Calculated properties

## orthorhombic TaCoSe₅ [Cmcm, No. 63], uniaxial strain ε = +2.25% along [100]
DFT-r2SCAN results
density of states within about 0.4 eV of the Fermi level: 0.603 states/eV per atom

## orthorhombic MnPbSb₂O₈ [Cmmm, No. 65]
DFT-HSE06 results
density of states within about 0.4 eV of the Fermi level: 0.055 states/eV per atom
spin polarisation near the Fermi level: -36.18 %
largest spin moment on one atom: 3.465 μB

## trigonal Hf₃ZrSb₂As₂ [P3̄m1, No. 164], (101̄0)-plane biaxial strain: +3%
DFT-r2SCAN results
remark: doubtful: the average over energy may be far from the value at the Fermi level itself, and can even change the other way
density of states within about 0.4 eV of the Fermi level: 0.282 states/eV per atom

## orthorhombic CoIn₂ [Fddd, No. 70], +1.5% strain along [001], no Poisson relaxation
DFT-r2SCAN results
remark: doubtful: the average over energy may be far from the value at the Fermi level itself, and can even change the other way
density of states within about 0.4 eV of the Fermi level: 0.873 states/eV per atom

## tetragonal Ir₂HgGa [P4/mmm, No. 123]
DFT-r2SCAN results
remark: doubtful
density of states within about 0.4 eV of the Fermi level: 0.565 states/eV per atom

## orthorhombic InSb [Pmna, No. 53], uniaxial strain ε = -3% along [001]
DFT-HSE06 results
density of states within about 0.4 eV of the Fermi level: 0.435 states/eV per atom
uniaxial stress, positive in tension: -2.858 GPa

## trigonal CuSn₄ [P3₁21, No. 152]
optB88-vdW results
density of states within about 0.4 eV of the Fermi level: 0.457 states/eV per atom

## cubic LaOs₄As₁₂ [Im3̄, No. 204], at a pressure of 6 GPa
DFT (LDA) results
density of states within about 0.4 eV of the Fermi level: 0.563 states/eV per atom

## HfNbCS [P-6m2]
r²SCAN-L results
density of states within about 0.4 eV of the Fermi level: 0.345 states/eV per atom

## hexagonal PuFe₂ [P6₃/mmc, No. 194]
TASK results
remark: doubtful: the cells may be in different spin or electronic states, so their differences needn't come from the stated change
density of states within about 0.4 eV of the Fermi level: 2.181 states/eV per atom

## orthorhombic Nb₇C₂N₅ [Immm, No. 71], (010)-plane biaxial strain: +2%
DFT (LDA) results
density of states within about 0.4 eV of the Fermi level: 0.434 states/eV per atom

## orthorhombic Ta₃ReS₆Se₂ [Imm2, No. 44], (010)-plane biaxial strain: +3%
r²SCAN+D3(BJ) results
density of states within about 0.4 eV of the Fermi level: 0.384 states/eV per atom
energy relative to the unstrained cell: 27.19 meV/atom
mean in-plane stress, positive in tension: 7.109 GPa

## trigonal Hf₂Zr₂C₂SeS [P3m1, No. 156], 37% unlike-species pairs, P3m1 ordering
r²SCAN-L results
density of states within about 0.4 eV of the Fermi level: 0.225 states/eV per atom

## orthorhombic HfTiV₂Ge₂ [Cmcm, No. 63]
DFT-PBEsol results
density of states within about 0.4 eV of the Fermi level: 0.623 states/eV per atom
energy relative to the I4mm order: 2.100 meV/atom

## trigonal SnPt₃Te₈ [P3̄m1, No. 164]
DFT-PBEsol results
density of states within about 0.4 eV of the Fermi level: 0.336 states/eV per atom

## cubic SnTe₂ [Pa3̄, No. 205], (111)-plane biaxial strain: +3%
DFT-r2SCAN results
remark: doubtful
density of states within about 0.4 eV of the Fermi level: 0.474 states/eV per atom